Calculated properties

r2SCAN+rVV10 run on clean InN(000-1)-2×2 with In adatoms, reaction CH4(g) → CH3* + H* (dissociative adsorption; CH3 goes to the In adatom and H to the N rest atom) at an adatom and the nearest rest atom (bare In and bare N), 1.30 nm² cell finished: C-In distance at the transition state (a bond that the reaction forms) = 4.21 Å, H-N distance at the transition state (a bond that the reaction forms) = 1.29 Å, C-H distance at the transition state (a bond that the reaction breaks) = 1.29 Å, lower bound on the transition state's imaginary frequency = 1385 cm-1
r2SCAN+rVV10 run on low-cristobalite SiO2(101) carrying 4.9 single (Q³) SiOH groups per 100 Å², reaction O-SiH(NMe2)2* + OH → O-SiH(NMe2)(NMeCH2)* + H2O (hydrogen abstraction by a radical; following O-H* + SiH(NMe2)3 → O-SiH(NMe2)2* + HNMe2; the grafted Si is bonded to one O of the surface), slab area 1.63 nm² per cell (remark: not checked against measurements; no saddle was found; the barrier from the intact adsorbed state is unknown) finished: activation barrier (from the start of the path) = 0.00 eV, overall barrier (largest rise from any state to a later one, desorption included) = 0.78 eV
PBEsol on HSE06 geometries run on HfO2/SiO2 bilayer on (001)-oriented Si0.75Ge0.25 epitaxially strained to the Si lattice, Si dangling bond (backed by two Ge and one Si) with added F (charge 0; at the Si0.75Ge0.25/SiO2 interface at the channel's lower face; nearest its centre are F at 0.8 Å, Si at 0.8 Å and Ge at 2.7 Å) in a stack (remark: atoms' shifts narrowly missed their lab check; one small model of the interface; the alloy is an ordered stand-in) finished: initial-state O 1s binding-energy shift caused by the defect (one atom 3.6 Å from the defect's centre) = 0.03 eV, initial-state O 1s binding-energy shift caused by the defect (one atom 3.7 Å from the defect's centre) = 0.02 eV, initial-state Si 2p binding-energy shift caused by the defect (one atom 3.8 Å from the defect's centre) = -0.03 eV, initial-state Si 2p binding-energy shift caused by the defect (one atom 4.1 Å from the defect's centre, the lower in value of 2 sorts there) = -0.03 eV, initial-state Si 2p binding-energy shift caused by the defect (one atom 4.1 Å from the defect's centre, the higher in value of 2 sorts there) = 0.05 eV, initial-state Si 2p binding-energy shift caused by the defect (one atom 4.2 Å from the defect's centre) = 0.04 eV
CCSD(T)//ωB97X-D3(BJ) run on dissociative electron capture by gaseous Co(CO)2(NO)(OH2) to form the Co(CO)2(NO)⁻ anion and neutral H2O (remark: not checked against measurements; some of this molecule's thresholds have a large triples correction) finished: thermochemical threshold energy at 0 K = -1.22 eV
hybrid DFT (HSE06) run on Mg1 O1, Li_{Mg}-N_{O} pair, charge +3, spin 1/2, about Cs symmetry, nucleus: Mg with 6 O at 1.97 to 2.15 Å and 1 N at 2.46 Å, 2.46 Å from the atom with the most spin finished: quadrupole coupling eQVzz/h of ²⁵Mg = 2.64 MHz, field-gradient asymmetry η = 0.67, net spin on the atom (in its Voronoi cell) = 0.003 electrons, net s spin on the atom (in its PAW sphere) = 0.001 electrons, net p spin on the atom (in its PAW sphere) = 0.001 electrons
r2SCAN+rVV10//rev-vdW-DF2 run on reaction Ti(CH3CH(CH3)O)* → Ti(CH3C(CH3)O)* + H* on Si/Ti-terminated Ti5Si3(0001) (remark: the same calculation in rev-vdW-DF2 missed its lab check; run without spin, with rev-vdW-DF2's change with spin added; the program warned about an electronic state) finished: activation barrier from the adsorbed reactant = 0.41 eV
LAK on r2SCAN geometries run on amorphous Ga2O3, Ga atom (bonded to 4 O at 1.83 to 1.89 Å), defect-free, quenched sample 5 (remark: such values missed their lab check; a learned potential made the glass; the sign means little, as η is near 1) finished: quadrupole coupling C_Q of ⁷¹Ga = 14.8 MHz
HSE06-D3(BJ)//r2SCAN+rVV10 run on dimerized Ge(100)-(2×1) with one terminal Ge-Cl bond per dimer atom, etch step (*Ge)GeCl3 + HF(g) → *GeH + GeCl3F(g) (HF breaking the last Ge-Ge back bond; once the site has reacted with 2 Cl2), supercell cross-section 1.28 nm² (remark: includes the strain of a crowded layer; its k-points omit Γ, so the gap may be too wide; may include the relief of strain in an etched pit) finished: calculated gap of the thin slab with its surface states (after the step, with any gaseous product gone) = 1.82 eV, highest occupied level of the slab (after the step, with any gaseous product gone, relative to vacuum) = -6.73 eV, lowest unoccupied level of the slab (after the step, with any gaseous product gone, relative to vacuum) = -4.91 eV
HSE06-D3(BJ)//r2SCAN+rVV10 run on α-AlF3(01-12) at the hexacoordinated surface site, reaction Al(NH3)* + NH3(g) → Al(NH3)2* at a top Al atom (originally bonded to 6 F), 1.92 nm^2 surface supercell (remark: not checked against measurements; a state may be metastable) finished: reaction energy of the ligand's uptake = -0.12 eV
PBE0-D3(BJ)/SMD//B3LYP-D4 with no outer waters run on the aqueous conversion of [Sb(C10H13N2O8)] (roughly square pyramidal, singlet, ligand bound by 2 amine N and 3 carboxyl O, protonated at carboxyl O) to [Sb(C10H13N2O8)(H2O)] (pentagonal pyramidal, singlet, ligand bound by 2 amine N and 3 carboxyl O, protonated at carboxyl O), balanced by liquid water; ligand, in any protonation state: ethylenediaminetetraacetate (remark: not checked against measurements) finished: standard Gibbs energy change at 25 °C = 29.7 kJ/mol
DFT (r2SCAN) run on 3C-SiC in F-43m, Sb_{Si}-V_{Si} pair, in the lowest-energy configuration along its migration path (remark: not checked against measurements) finished: relaxation volume (charge +1, Fermi level at the valence band top) = -1.4 Å³, relaxation volume (charge +1, Fermi level at the conduction band bottom) = -1.8 Å³
r2SCAN+rVV10 run on clean monoclinic HfO2(-111) substrate after CF3 adsorption, associative (non-dissociative) adsorption at 0.76 nm⁻² finished: deformation energy of the surface = 2.69 eV, deformation energy of the adsorbate = 0.37 eV, interaction energy of the deformed adsorbate and surface = -4.36 eV, nonlocal dispersion term of the adsorption energy = -0.26 eV, zero-point energy change on adsorption = 0.08 eV, highest harmonic wavenumber of the adsorbate = 1395 cm-1
rev-vdW-DF2 run on bare La2O3(0001) in its hexagonal polymorph, ordered monolayer of the carboxylic acid C13H26O2 (R-COOH → RCOO* + H*, R = dodecyl, H* on a surface anion), packing density 2.99 molecules/nm², 2 per supercell (remark: this kind of calculation missed its lab check; such changes were mostly too negative; includes a rearrangement of the surface) finished: change in work function on coating (the step in the vacuum level, with no band bending) = -0.92 eV
HSE06 ΔSCF on r2SCAN+rVV10 geometries run on chlorinated α-Al2O3(0001), with 5.1 terminal Cl and 5.1 bridging OH per nm², surface O atom (bonded to 2 Al, and to Si of the adsorbate; 2.0 Å below the adsorbate-free surface's top heavy atom) beside the adsorbed product of the step O-H* + SiH(NMe2)3 → O-SiH(NMe2)2* + HNMe2, areal coverage of 0.73 per square nanometer (remark: its lab check passed, but had no case like this; the product may have lower forms) finished: core-level O 1s binding energy (from the vacuum level of the adsorbate-free surface, calibrated to one measured line) = 539.15 eV, core-level O 1s binding-energy shift (relative to the substrate's own line) = 1.07 eV
HSE06 on r2SCAN geometries run on a-In-Zn-O (cation ratio In:Zn = 1:5), Zn atom (bonded to 4 O; 3.77 Å from the defect) at an O vacancy with one H 2.7 Å away (charge -1; as H on metal; the missing O was bonded to 4 Zn; the metals nearest to the vacant site are Zn at 1.6 Å, Zn at 1.7 Å, Zn at 1.7 Å, Zn at 2.8 Å and Zn at 3.1 Å) (remark: such values missed their lab check; a learned potential made the glass; metals trap two of the electrons, and in HSE06 such forms are almost never as stable as charge +1) finished: quadrupole coupling C_Q of ⁶⁷Zn = 22.2 MHz
DFT (LDA) run on yttrium-doped bulk AlN in the graphite-like hexagonal phase (sheets held planar, 25% doping on a cation basis, dopants filling neighboring sheets one by one), Al36Y12N48 supercell, zero stress (remark: not checked against measurements) finished: lattice constant a = 3.564 Å, lattice constant c = 4.219 Å
RPBE run on V at the Cu(111)/TaN(0001) coincidence interface with Ta-terminated WC-type TaN, one impurity atom per 0.66 nm², near-coincidence match of 4:3 surface cells, in-plane rotation 30°, misfit accommodated by straining TaN -0.6% and -0.6% (remark: the same calculation in r2SCAN missed its lab check; an idealized interface, with no sites tried inside the TaN; the conductor would break within itself first) finished: Rice-Wang change in the work of separation per solute atom (negative if embrittling) (solute on the Cu fracture surface) = 0.50 eV
r2SCAN+rVV10 on r2SCAN geometries run on an extra Co atom in amorphous GeO2, charge +1, Fermi level at mid-gap, mean over cells' lowest sites (remark: not checked against measurements; a learned potential made the glass) finished: solution energy (against bulk Co) = 0.57 eV, solution energy (against a free Co atom) = -4.32 eV
DFT (LDA) run on a bilayer of ZrSSe (Se-Zr-S from the bottom) on PtSe2 midway between AbC AbC and AbC BcA stacking, sites lettered from the bottom, anions in capitals, strained to a common lattice (remark: not checked against measurements; rough, as the gap is nearly or fully closed) finished: energy relative to AbC AbC stacking = 53.65 meV per unit cell, interlayer spacing between the facing atomic planes = 2.955 Å, electrostatic potential step (vacuum above minus below) = -28.9 mV
RPBE//rev-vdW-DF2 run on Hf(NH2)Br3* → Hf(NH)Br3* + H* on Hf/N-terminated HfN(100) (remark: this method puts whole depositions too far uphill) finished: reaction energy (each species adsorbed separately) = -0.39 eV
LAK on r2SCAN geometries run on amorphous In-Ga oxide (In:Ga = 3:1), In atom (bonded to 6 O; 3.93 Å from the defect) at an O vacancy (charge +2; the missing O was bonded to 3 In and 1 Ga; nearest metals In at 2.0 Å, In at 2.0 Å, Ga at 2.2 Å, In at 2.6 Å and Ga at 3.7 Å) (remark: such values missed their lab check, which had only other elements; a learned potential made the glass) finished: quadrupole coupling C_Q of ¹¹⁵In = 134 MHz
r2SCAN+rVV10 run on bare Ru(0001), gain peak (mostly the antisymmetric deformation of CH3 bonded to C; the higher in wavenumber of 2 such) in the infrared difference spectrum (after less before, reacting groups only, field normal to the surface, 20 cm-1 line width) of the step Cu(acac)2 → Cu(acac)* + acac*, 1.0 nm² cell (remark: not checked against measurements; the product may have lower forms) finished: infrared intensity gained (per cell, as that of one line of the same height) = 2.4 km/mol
r2SCAN+rVV10 run on β-Si3N4(0001) with 6.0 × 10¹⁴ Cl/cm² and 6.0 × 10¹⁴ NH/cm², etch step (*N)2(*NH)SiCl + HF(g) + NH3(g) → (*N)(*NH)SiClF + *NH + NH3(g) (HF breaking the Si-N back bond (to *N), with NH3 as the proton's relay), supercell cross-section 1.50 nm² (remark: one edge is a state of the slab's back) finished: highest occupied level of the slab (before the step, relative to vacuum) = -6.42 eV, lowest unoccupied level of the slab (before the step, relative to vacuum) = -1.85 eV, highest occupied level of the slab (after the step, with any gaseous product gone, relative to vacuum) = -6.52 eV, lowest unoccupied level of the slab (after the step, with any gaseous product gone, relative to vacuum) = -1.93 eV
r2SCAN ΔSCF on r2SCAN+rVV10 geometries run on NH-terminated TiN(111) (1 ML of NH on the sites of the next N layer), surface N atom (bonded to 3 Ti, and to Al of the adsorbate; level with the adsorbate-free surface's top heavy atom) beside the adsorbed product of the step N-H* + AlMe2(OiPr) → N-AlMe(OiPr)* + CH4, areal coverage of 1.08 per square nanometer (remark: its lab check passed, but had no case like this; an idealized termination; the product may have lower forms) finished: core-level N 1s binding energy (from the Fermi level, calibrated to one measured line) = 395.91 eV, core-level N 1s binding-energy shift (relative to the substrate's own line) = -1.31 eV, initial-state part of the N 1s shift (relative to the substrate's own line) = -1.43 eV, final-state (screening) part of the N 1s shift (relative to the substrate's own line) = 0.12 eV